Calculated properties

At the r2SCAN meta-GGA level, cubic Sn2Pd3S2 (I213, No. 199) shows an unscreened Drude plasma energy of 2.07 eV, an energy of the lowest-lying plasmon of 13.71 eV, a −Re(ε)/Im(ε) at a wavelength of 633 nm of 0.05, a solar-weighted absorptance of an optically thick sample of 45 %, a T_lum (film thickness 10 nm) of 36 % and an interband ε_2 averaged over 800–2500 nm of 40.
According to r2SCAN shifted to the HSE06 gap+SOC, monoclinic Bi2AcRb3S6 (C2/m, No. 12) has a static index of refraction (electronic only) of 2.54, an electronic dielectric constant of 6.48, a refractive index at a wavelength of 589 nm of 2.87, an optical birefringence (λ → ∞) of 0.197, an optical birefringence at 589 nm of 0.315 and a threshold energy for direct absorption of 1 per micrometer of 2.55 eV.
According to r2SCAN meta-GGA, WCo2Rh (Cmcm) has a main component V_zz of the EFG tensor at Rh of -2.19 ×10²¹ V/m² and an asymmetry parameter of the electric field gradient at Rh of 0.53.
According to r2SCAN meta-GGA, monoclinic Sc6Sb3TeSe2 (C2/m, No. 12) has a tellurium 5s occupation number per atom of 1.7, a centre of gravity of the occupied Te 5s states with respect to the Fermi energy of -12.87 eV, a tellurium 5p occupation number per atom of 4.7, a centre of gravity of the occupied Te 5p states with respect to the Fermi energy of -4.44 eV, a selenium 4p occupation number per atom of 4.8 and a centre of gravity of the occupied Se 4p states with respect to the Fermi energy of -5.02 eV.
At the r2SCAN meta-GGA level, orthorhombic Au3Zr2Sc (Cmmm, No. 65) shows a modulus of rigidity of 31.5 GPa, a Young's modulus (Y) of 87.4 GPa, a Poisson's ratio of 0.39, a mass density of 11.4 g/cm3, a hydrostatic bulk modulus of 130 GPa and a universal anisotropy index (5G_V/G_R + K_V/K_R − 6) of 0.22.
According to HSE06 hybrid DFT, chalcomenite (CuSeO3·2H2O) has a highest Cu on-site moment magnitude within atom-centered spheres of 0.77 μB.
According to r2SCAN meta-GGA, cubic SnAgPdRh (F-43m, No. 216) has a mean Bader atomic volume of rhodium of 17.2 Å3, a mean Bader atomic volume of palladium of 16.5 Å3, a mean Bader atomic volume of silver of 15.2 Å3 and a mean Bader atomic volume of tin of 16.1 Å3.
According to r2SCAN meta-GGA, Hf2IrAu (P4/mmm) has a mean Bader atomic volume of hafnium of 13.3 Å3, a mean Bader atomic volume of iridium of 23.1 Å3 and a mean Bader atomic volume of gold of 23.8 Å3.
According to r2SCAN+rVV10, orthorhombic CrNiK2Se4 (Fddd, No. 70) has a density of states at the Fermi energy of 0.39 per eV per atom.
At the r2SCAN meta-GGA level, orthorhombic InZnCo (Pmmm, No. 47) shows a modulus of rigidity of 54.2 GPa, a Young's modulus (Y) of 136 GPa, a Poisson's ratio of 0.26, a mass density of 7.78 g/cm3, a hydrostatic bulk modulus of 91.6 GPa and a universal anisotropy index (5G_V/G_R + K_V/K_R − 6) of 0.45.
At the r2SCAN meta-GGA level, tetragonal FeCu2SiS4 (I-42m, No. 121) shows a spacing between the uppermost valence band and the next one of like spin of 0.01 eV.
At the r2SCAN+U level, olivine FeMnSiO4 shows a mean Bader atomic volume of manganese of 10.2 Å3, a mean Bader atomic volume of iron of 10.2 Å3, a mean Bader atomic volume of silicon of 2.9 Å3 and a mean Bader atomic volume of oxygen of 13.9 Å3.
At the r2SCAN meta-GGA level, Ca3Cu2Sn3 (Cmcm) shows a main component V_zz of the EFG tensor at Cu of 2.04 ×10²¹ V/m², an asymmetry parameter of the electric field gradient at Cu of 0.54, an absolute value of the nuclear quadrupole coupling constant of copper of 10.9 MHz and a highest Cu NQR frequency of 5.69 MHz.
According to r2SCAN+U+rVV10, triclinic C2H18CoN2O12S2 (P-1, No. 2) has a minimum H–O interatomic distance of 0.98 Å, a minimum N–H interatomic distance of 1.03 Å, a minimum H–C interatomic distance of 1.09 Å, a minimum S–O interatomic distance of 1.47 Å and a minimum Co–O interatomic distance of 2.07 Å.
According to r2SCAN meta-GGA, monoclinic CuNb2As (P21/m, No. 11) has a L* (CIELAB colour) of 77, an a* value of 1, a CIE b* of 2 and a chroma C* of 2.
According to r2SCAN meta-GGA, tetragonal SnNb2Hf (P4/mmm, No. 123) has a plasma energy of 4.15 eV, a root-mean-square Fermi velocity of 4.44 ×10⁵ m/s, a ρλ of 13.7 ×10⁻¹⁶ Ω m², a ħω_p,min of 4.14 eV, a maximum Drude plasma frequency of 4.18 eV and a resistivity scaling figure of merit ρλ for the best axis of 13.3 ×10⁻¹⁶ Ω m².